According to r2SCAN meta-GGA, a Hf dopant on an Al site (Hf_Al) in GaAl3P4 (P-43m) (ordered alloy) has a Hf–P nearest-neighbour bond length for charge 0 of 2.49 Å and a Hf dopant offset from the lattice site at q = 0 of 0.01 Å.